the reaction Ir(EtCp)(cod)* → Ir(cod)* + (EtCp)* on Ir(211) precovered with 5.5 H per nm², 1.82 nm² cell, cod: 1,5-cyclooctadiene by harmonic transition-state theory on rev-vdW-DF2 (remark: this method missed its lab check on clean surfaces' barriers; the barrier may be far too high, as the path may not begin at the reactant's lowest pose; any barrier to entering the layer is left out; DFT didn't follow the whole path; may be too fast, as any rise to the separated fragments isn't counted) -> log10 of the reactive uptake coefficient at 300 °C, excluding site blocking by the layer -0.7
diamond-cubic Ge in Fd-3m, S on Ge's site next to a vacancy of Ge, at the measured lattice, charge +1, spin 1/2, about Cs symmetry, nucleus: Ge with 4 Ge at 2.44 to 2.47 Å, 4.19 Å from the atom with the most spin, mean of 2 alike by HSE06 (remark: probably depends on the cell's size; sensitive to the k-mesh; rough, as it's sensitive to the k-mesh; the isotropic part lacks core polarization) -> ⁷³Ge isotropic HF parameter a -6.26 MHz, ⁷³Ge anisotropic hf coupling A_aniso (A∥ = A_iso + 2A_aniso) -2.46 MHz